{"formula": "beta-ZrSi", "sg": "Cmcm", "case": "(111) surface", "xc": "the study of adsorption in BEEF-vdW (on RPBE's structures)", "BEEF-vdW error estimate for E_ads(O) [eV]": 0.28}
{"formula": "Ag(111) slab", "xc": "the study of adsorption in BEEF-vdW (on RPBE's structures)", "BEEF-vdW error estimate for E_ads(O) [eV]": 0.23, "σ(E_ads) of OOH from the BEEF-vdW ensemble [eV]": 0.30, "σ_BEEF-vdW(ΔE_ads(O) − ΔE_ads(OOH)) [eV]": 0.14}
{"formula": "Ge₃Y₄(211) slab", "sg": "I4̄3d, no. 220", "xc": "the study of adsorption in BEEF-vdW (on RPBE's structures)", "BEEF-vdW error estimate for E_ads(O) [eV]": 0.41}
{"formula": "Co₃Ge₂Mn(0001) slab", "sg": "P3̄m1, no. 164", "xc": "the study of adsorption in BEEF-vdW (on RPBE's structures)", "BEEF-vdW error estimate for E_ads(O) [eV]": 0.29}